According to DFT-r2SCAN, CsWO₃(OH) [P2₁/c] has an E_hull (compound itself excluded from the hull) of 31 meV atom⁻¹.
At the optB88-vdW level, K₂SnP₂ [Ibam] shows a ΔHf of -0.4 eV atom⁻¹.
According to DD-r²SCANH with spin-orbit coupling, ZnAlPS [R3m] has a computed band-gap energy of 3.4 eV.
At the r²SCAN+rVV10 level, CuAlI₄ [I4̄] shows a computed band-gap energy of 3.0 eV.
According to DFT-PBEsol, ScZrRh₅P₂ [P4/mmm] (wavelength: 450, thickness: 10) has a lowest plasma energy ħω_p over all polarisations of 2.96 eV, a reflectivity at 450 nm of 56 %, a plasmonic quality factor −ε1/ε2 at 450 nm of 0.14, a L* of 80, a CIELAB a* of 0.00 and a b* (yellowness/blueness) of 1.
According to PET-OMat, anharmonic (SCPH), on a structure that the potential relaxed and DFT didn't, Ag₂PbSe₂ [Pnma] (temperature: 600) has a minimum static SCPH frequency in the supercell at 600 K with a machine-learning interatomic potential of -19 cm⁻¹, a static-limit frequency of the lowest-lying mode that doubles the unit cell, from SCPH at 600 K with a machine-learned force field of -16 cm⁻¹, a lowest static optical phonon frequency at Γ (SCPH, ML potential, 600 K) of -19 cm⁻¹, a static SCPH frequency of the lowest zone-center optical mode (when polar) at 600 K using an MLIP of -19 cm⁻¹, a lattice anharmonicity σ for thermal plus zero-point displacements at 600 K by SCPH with a machine-learning force field of 0.69 and a MLIP-based SCPH anharmonicity σ at T = 600 K excluding zero-point fluctuations of 0.70.
According to DFT-r2SCAN, LaMgO(BO3) [P21/c] has a ΔHf of -3.1 eV atom⁻¹.
At the isotropic Eliashberg theory in PBEsol level, LaRhP [I4₁md] shows a superconducting transition temperature from isotropic Eliashberg theory of 2.9 K. In experiments on it, the superconducting temperature is 2.5 K.
At the r²SCAN with the coupling to phonons level, LiSnSe₂ [I4₁/amd] shows an electronic specific heat coefficient γ calculated with r2SCAN of 3.46 mJ/(mol K²).
At the r²SCAN+rVV10 level, RbAlF₄ [P4/mmm] shows a computed band-gap energy of 8.1 eV.
At the DFT-r2SCAN level, Sc3GeB [Pm-3m] shows a magnetic moment of 0.0 Bohr magnetons per atom.
At the DFT-PBEsol level, Na2SO4·H2O [Pmn21] shows a maximum longitudinal piezoelectric constant e33 of 0.36 C m⁻², a maximum longitudinal piezoelectric coefficient d33 of 9.4 pC/N, a maximum longitudinal piezoelectric voltage coefficient of 169.7 mV m/N, a maximum shear piezoelectric coefficient of 11.3 pC/N, a hydrostatic charge constant (dh) of 1.7 pC/N and a maximum thickness-extensional electromechanical coupling k_t² of 4.2 %.
According to r²SCAN+rVV10, Li₄CdSb₂ [R3m] has a density of 4.47 g cm⁻³, an E_hull (compound itself excluded from the hull) of -4 meV atom⁻¹ and a crystal binding energy relative to isolated atoms of 2.53 eV atom⁻¹.
At the DFT-HSE06 level, Sc(CN2)F [Amm2] (remark: without LO-TO splitting) shows a top zone-centre optical mode of 2140 cm⁻¹.
According to r²SCAN+rVV10, ordered TlI₀.₇₅Br₀.₂₅ [Im3̄m] has a highest hole effective mass in any crystal direction of 0.59 m0, an energy separation to the next band at the valence band maximum of 0.00 eV, a minimum CB to CB+1 separation ΔE_min around the CBM of 0.00 eV, a minimum splitting between the top two valence bands near the VBM of 0.00 eV, a maximum electron or hole effective mass over all directions of 0.59 m0 and a larger of the electron and hole density-of-states effective masses of 1.46 m0.
According to DFT-r2SCAN, BaThN₂ [R3̄m] has a mean atomic volume of 20 A^3/atom.